{"compound": "amorphous InGaZnO4 generated with a cooling rate of 270 K/ps", "system": "O atom (bonded to 2 In and 1 Ga at 1.84 to 2.20 Å), undefected host, quenched structure no. 2", "method": "r2SCAN with semicore states", "remark": "such values missed their lab check; a learned potential made the glass", "¹⁷O quadrupole coupling C_Q (eQV_zz/h) [MHz]": 5.34}